DFT results

Within RPBE//r2SCAN+rVV10, the etch step *InF4 + *O + HF(g) + HF(g) → *InF4-F + *O-H + HF(g) (HF splitting its H-F bond over InF4 and O, with a second HF as the proton's relay) on fluorine-terminated bixbyite-type In₂O₃(111) with a F surface density of 10.1 nm⁻² (1.78 nm² cell) (remark: not checked against measurements; a barrierless path may exist; a higher saddle may lie on the way; the saddle covers only a later part of the step; the saddle may be that of another motion; the surface has many forms, and lower ones may exist) is found to have an energy of the transition state relative to the isolated reactants of -0.22 eV.
Within ωB97M-V//r2SCAN+rVV10, the reaction O-H* + WF6 → O-WF5* + HF on amorphous HfO₂ with 6.7 OH/nm² (1.19 nm² cell) (remark: r2SCAN+rVV10 missed its lab check on barriers; a higher saddle may lie on the way; a lower path may exist; one patch of a glass that a learned potential made) is found to have an apparent barrier (transition state vs. separated reactants) of -1.19 eV.
The reaction MoCl5 → MoCl5* (between the inhibitors) at a full inhibitor layer of 1-hexene (bound by BuCHCH2 → C6H11* + ½ H2; 3.4 per nm²) on clean tungsten (110) surface (1.48 nm² cell) was studied in optB88-vdW//r2SCAN+rVV10 (remark: not checked against measurements; the inhibitors move aside, over an unknown barrier; the top may be a constrained point on the way into the layer), where its apparent barrier (transition state vs. separated reactants) equals -1.26 eV.
Within r2SCAN+rVV10, the reaction O-[C4H12NSi]* + HfCl4 → O-HfCl3* + [C4H12NSi]Cl at a full inhibitor layer of bis(dimethylamino)dimethylsilane (bound by SiMe2(NMe2)2 + H* → SiC4H12N* + C2H7N; 2.1 per nm²), less one molecule per cell, on amorphous SiO₂ with 4.1 OH/nm² (1.45 nm² cell) (remark: not checked against measurements; one patch of a glass that a learned potential made; the reference layer relaxed to a lower form; the slab has a lower form) is found to have an apparent barrier (transition state vs. separated reactants) of 0.68 eV, an E_TS − E_IS, with the adsorbed state as initial state (IS) of 1.84 eV, an energy change of reaction from isolated reactants to adsorbed products of -0.24 eV and an overall reaction energy, separated reactants to separated products of 0.00 eV.
The reaction [C2H5O]* + Hf(NMe2)4 → NMe2* + [C2H5O]Hf(NMe2)3 (Hf(NMe2)4 = tetrakis(dimethylamido)hafnium) at a full inhibitor layer of ethanol (bound by EtOH + OH* → C2H5O* + H2O; 5.6 per nm²) on Cu₂O(100) with 5.6 bridging OH/nm² (model of native copper oxide) (1.43 nm² cell) was studied in r2SCAN+rVV10 (remark: not checked against measurements; a higher saddle may lie on the way; from a constrained structure, not a true saddle), where its apparent barrier (transition state vs. separated reactants) equals 1.35 eV and its E_TS − E_IS, with the adsorbed state as initial state (IS) equals 1.94 eV.
The reaction [C5H7O2]* + Mo(NMe2)4 → NMe2* + [C5H7O2]Mo(NMe2)3 (Mo(NMe2)4 = tetrakis(dimethylamido)molybdenum) at a full inhibitor layer of acetylacetone (enol) (bound by Hacac + NH2* → C5H7O2* + NH3; 3.4 per nm²) on amorphous Si3N4 with 4.3 NH2 and 4.3 NH per nm² (1.16 nm² cell) was studied in r2SCAN+rVV10 (remark: not checked against measurements; from a constrained structure, not a true saddle; its edge-sharing tetrahedra may be unusually reactive; one patch of a glass that a learned potential made; the slab has a lower form), where its apparent barrier (transition state vs. separated reactants) equals 4.48 eV and its E_TS − E_IS, with the adsorbed state as initial state (IS) equals 5.42 eV.
The reaction [C5H4N]* + Ru(tmm)(CO)3 → [C5H4N]Ru(tmm)(CO)2* + CO (Ru(tmm)(CO)3 = tricarbonyl(trimethylenemethane)ruthenium) at a full inhibitor layer of pyridine (bound by pyridine → C5H4N* + ½ H2; 4.5 per nm²), less one molecule per cell, on clean TiN(100) surface (1.78 nm² cell) was studied in rev-vdW-DF2//r2SCAN+rVV10 (remark: not checked against measurements; from a constrained structure, not a true saddle), where its apparent barrier (transition state vs. separated reactants) equals 4.47 eV and its E_TS − E_IS, with the adsorbed state as initial state (IS) equals 4.86 eV.
The reaction Mo(NtBu)2(NMe2)2 → Mo(NtBu)(NMe2)2* + NtBu* (Mo(NtBu)2(NMe2)2 = bis(tert-butylimido)bis(dimethylamido)molybdenum) at a full inhibitor layer of aniline (bound by aniline → C6H6N* + ½ H2; 2.6 per nm²), less one molecule per cell, on clean molybdenum (110) surface (1.54 nm² cell) was studied in r2SCAN+rVV10 (remark: not checked against measurements), where its apparent barrier (transition state vs. separated reactants) equals 0.46 eV, its E_TS − E_IS, with the adsorbed state as initial state (IS) equals 1.61 eV, its shift of the transition-state energy by the inhibitor, inhibited less uninhibited surface, each at its best site equals 5.29 eV and its energy change of reaction from isolated reactants to adsorbed products equals 0.36 eV.
The reaction Si-N + HF → Si-F + H-N of one molecule with one Si-N bond in SiN:H (Si-rich, amorphous, H content 13 at.%, model Si₅₂N₅₆H₁₆) (lowest found in a search over such bonds) was studied in r2SCAN on r2SCAN+rVV10 geometries (remark: barely checked against measurements; the glass is a bond-switching model; probably about 0.2 eV too low, to judge by coupled cluster on molecules; the molecule may have easier ways to react; the attacked bond doesn't fully break), where its E(TS) − E(free molecule) − E(empty glass) equals -0.19 eV.
The reaction [C6H5N]H* + Ru(EtCp)2 → [C6H5N]Ru(EtCp)* + EtCpH (Ru(EtCp)2 = bis(ethylcyclopentadienyl)ruthenium) at a full inhibitor layer of aniline (bound by aniline → C6H6N* + ½ H2; 3.4 per nm²) on bare WC(0001), ending in W (0.88 nm² cell) was studied in optB88-vdW//r2SCAN+rVV10 (remark: not checked against measurements), where its apparent barrier (transition state vs. separated reactants) equals 0.72 eV, its energy change of reaction from isolated reactants to adsorbed products equals 0.05 eV and its overall reaction energy, separated reactants to separated products equals 1.71 eV.
Within HSE06-D3(BJ)//r2SCAN+rVV10, the reaction O-H* + MoF6 → O-MoF5* + HF at a full inhibitor layer of (dimethylamino)trimethylsilane (bound by SiMe3(NMe2) + H* → SiC3H9* + C2H7N; 2.7 per nm²), less one molecule per cell, on amorphous Al₂O₃ with 7.2 OH/nm² (1.11 nm² cell) (remark: not checked against measurements; one patch of a glass that a learned potential made; the slab has a lower form) is found to have an apparent barrier (transition state vs. separated reactants) of -0.21 eV, an E_TS − E_IS, with the adsorbed state as initial state (IS) of 0.71 eV, a shift of the transition-state energy by the inhibitor, inhibited less uninhibited surface, each at its best site of 1.06 eV, an energy change of reaction from isolated reactants to adsorbed products of -1.69 eV and an overall reaction energy, separated reactants to separated products of -1.36 eV.
The reaction HfCl4 → HfCl3* + Cl* at a full inhibitor layer of butyl(dimethylamino)dimethylsilane (bound by SiMe2(nBu)(NMe2) → SiC8H20N* + ½ H2; 1.3 per nm²) on clean copper (111) surface (1.48 nm² cell) was studied in r2SCAN+rVV10 (remark: not checked against measurements; the top may be a constrained point on the way into the layer), where its apparent barrier (transition state vs. separated reactants) equals -0.58 eV and its shift of the transition-state energy by the inhibitor, inhibited less uninhibited surface, each at its best site equals 0.54 eV.
The reaction Si-Si + H2O → Si-OH + H-Si of one molecule with one Si-Si bond in amorphous SiOₓ with x = 1.5 (modelled as Si44O66) (at one 2.42 Å bond picked for a low transition state and for a low product, with the attacked Si bonded to 2 O and 2 Si, and the leaving Si to 2 O and 2 Si at angles of 102°, 111° and 117° to the bond) was studied in r2SCAN+rVV10 (remark: barely checked against measurements; the glass is a bond-switching model; probably about 0.2 eV too low, to judge by coupled cluster on molecules), where its E(TS) − E(free molecule) − E(empty glass) equals 0.97 eV and its E_a (from the molecule's lowest state next to the bond) equals 1.35 eV.
The reaction B-C + H2 → B-H + H-C of one molecule with one B-C bond in H-containing amorphous SiBCN (8 at.% H, simulated as Si₂₈B₂₄N₅₄C₈H₁₀) (mean over 3 typical bonds) was studied in r2SCAN on r2SCAN+rVV10 geometries (remark: barely checked against measurements; the glass is a bond-switching model; this glass's gap and easiest reactions may be those of defects; probably about 0.2 eV too low, to judge by coupled cluster on molecules), where its E(TS) − E(free molecule) − E(empty glass) equals 2.14 eV and its E_a (from the molecule's lowest state next to the bond) equals 2.00 eV.
Within HSE06-D3(BJ)//r2SCAN+rVV10, the reaction MoO2Cl2 → MoO2Cl* + Cl* at a full inhibitor layer of butanethiol (bound by BuSH + OH* → C4H9S* + H2O; 5.2 per nm²) on amorphous InGaZnO₄ with 6.9 OH/nm² (1.16 nm² cell) (remark: not checked against measurements; an unconfirmed saddle; one patch of a glass that a learned potential made; the slab has a lower form) is found to have an apparent barrier (transition state vs. separated reactants) of 0.03 eV and an E_TS − E_IS, with the adsorbed state as initial state (IS) of 0.53 eV.
Within r2SCAN+rVV10, the reaction As-Se + H2O → As-OH + H-Se of one molecule with one As-Se bond in amorphous phase of As₂Se₃ (at one 2.52 Å bond picked for a low transition state, with the attacked As bonded to 3 Se, and the leaving Se to 2 As at an angle of 87° to the bond) (remark: barely checked against measurements; a learned potential made the glass; probably about 0.2 eV too low, to judge by coupled cluster on molecules; includes a lasting rearrangement of the glass) is found to have an E(TS) − E(free molecule) − E(empty glass) of 0.48 eV.
Within r2SCAN on r2SCAN+rVV10 geometries, the reaction Si-CH3 + H2O → Si-OH + CH4 of one molecule with one Si-CH3 bond in porous organosilicate glass (SiCOH) with two methyl groups to three Si (modelled as Si27C18O45H54) (at one 1.84 Å bond picked as typical, with the attacked Si bonded to 3 O and 1 C, and the leaving C to 3 H and 1 Si at angles of 111°, 111° and 111° to the bond) (remark: barely checked against measurements; the glass is a bond-switching model; probably about 0.2 eV too low, to judge by coupled cluster on molecules) is found to have an E(TS) − E(free molecule) − E(empty glass) of 1.98 eV and an E_a (from the molecule's lowest state next to the bond) of 2.30 eV.
The reaction C4H9S* + H2 → BuSH + H* at a full inhibitor layer of butanethiol (bound by BuSH + OH* → C4H9S* + H2O; 4.1 per nm²) on a-WO₃ with 4.1 OH/nm² (W native oxide model) (1.46 nm² cell) was studied in rev-vdW-DF2//r2SCAN+rVV10 (remark: r2SCAN+rVV10 missed its lab check on layers' densities and losses; one patch of a glass that a learned potential made), where its apparent barrier (transition state vs. separated reactants) equals 1.41 eV, its largest barrier from a minimum on the path itself equals 1.39 eV, its energy change of reaction from isolated reactants to adsorbed products equals 0.79 eV, its overall reaction energy, separated reactants to separated products equals 1.28 eV and its energy required to desorb the gaseous product equals 0.49 eV.
Within optB88-vdW//r2SCAN+rVV10, the reaction [C4H8O]H* + Ru(EtCp)2 → [C4H8O]Ru(EtCp)* + EtCpH (Ru(EtCp)2 = bis(ethylcyclopentadienyl)ruthenium) at a full inhibitor layer of butanal (bound by butanal + H* → C4H9O*; 3.0 per nm²) on hydroxylated m-ZrO₂(1̄11) slab carrying 4.5 bridging OH per nm² (1.33 nm² cell) (remark: not checked against measurements; from a constrained structure, not a true saddle) is found to have an apparent barrier (transition state vs. separated reactants) of 1.01 eV and an E_TS − E_IS, with the adsorbed state as initial state (IS) of 1.89 eV.
Within r2SCAN+rVV10, the reaction Si-F + HBr → Si-Br + HF of one molecule with one Si-F bond in fluorosilicate glass (SiOF) with 7 atomic percent fluorine (model composition Si₃₆F₈O₆₈) (at one 1.57 Å bond picked as typical, with the attacked Si bonded to 1 F and 3 O, and the leaving F to 1 Si) (remark: barely checked against measurements; the glass is a bond-switching model; probably about 0.2 eV too low, to judge by coupled cluster on molecules) is found to have an E(TS) − E(free molecule) − E(empty glass) of 1.63 eV and an E_a (from the molecule's lowest state next to the bond) of 2.04 eV.
The reaction HfCp2Cl2 → C10H9Cl2Hf* + H* (by C-H scission; HfCp2Cl2 = dichlorobis(cyclopentadienyl)hafnium) at a full inhibitor layer of acetylacetone (enol) (bound by Hacac → C5H7O2* + ½ H2; 2.5 per nm²) on clean ruthenium (0001) surface (1.57 nm² cell) was studied in optB88-vdW//r2SCAN+rVV10 (remark: not checked against measurements; an unconfirmed saddle; the inhibitors move aside, over an unknown barrier), where its apparent barrier (transition state vs. separated reactants) equals 0.81 eV, its E_TS − E_IS, with the adsorbed state as initial state (IS) equals 1.94 eV and its shift of the transition-state energy by the inhibitor, inhibited less uninhibited surface, each at its best site equals 2.19 eV.
The reaction Si-N + H2 → Si-H + H-N of one molecule with one Si-N bond in H-containing amorphous SiOCN (11 at.% H, simulated as Si₄₀O₄₀N₁₈C₁₀H₁₄) (at one 1.77 Å bond picked as typical, with the attacked Si bonded to 1 O, 2 N and 1 C, and the leaving N to 3 Si at angles of 107° and 122° to the bond) was studied in PBE0-D3(BJ) on r2SCAN+rVV10 geometries (remark: barely checked against measurements; the glass is a bond-switching model; probably about 0.2 eV too low, to judge by coupled cluster on molecules; the attacked bond doesn't fully break), where its E(TS) − E(free molecule) − E(empty glass) equals 2.35 eV and its E_a (from the molecule's lowest state next to the bond) equals 1.13 eV.
Within r2SCAN+rVV10, the reaction Ru(EtCp)2 → C14H17Ru* + H* (by C-H scission; Ru(EtCp)2 = bis(ethylcyclopentadienyl)ruthenium) at a full inhibitor layer of butanal (bound by butanal → C4H7O* + ½ H2; 6.1 per nm²) on clean cobalt (0001) surface (1.47 nm² cell) (remark: not checked against measurements; a structure isn't fully relaxed; from a constrained structure, not a true saddle; the inhibitors move aside, over an unknown barrier) is found to have an apparent barrier (transition state vs. separated reactants) of 3.85 eV, an E_TS − E_IS, with the adsorbed state as initial state (IS) of 4.36 eV and a shift of the transition-state energy by the inhibitor, inhibited less uninhibited surface, each at its best site of 4.46 eV.
The reaction O-H* + Hf(NMe2)4 → O-Hf(NMe2)3* + HNMe2 (Hf(NMe2)4 = tetrakis(dimethylamido)hafnium) at a full inhibitor layer of trimethoxy(propyl)silane (bound by Si(nPr)(OMe)3 + H* → SiC5H13O2* + CH4O; 1.6 per nm²), less one molecule per cell, on amorphous Ta₂O₅ with 4.7 OH/nm² (1.27 nm² cell) was studied in r2SCAN+rVV10 (remark: not checked against measurements; a higher saddle may lie on the way; an unconfirmed saddle; one patch of a glass that a learned potential made; the slab has a lower form), where its apparent barrier (transition state vs. separated reactants) equals -1.37 eV.